Calculated properties

Calculations on Cs3RbAu2Sb2 in No. 6 with vdW-DF-cx yield a direction-averaged hole mass m_h (harmonic mean) of 1.169 m_e.
With PBEsol, we obtain for Al3NbO7 in No. 63 (remark: doubtful) a direction-averaged hole mass m_h (harmonic mean) of 1.990 m_e.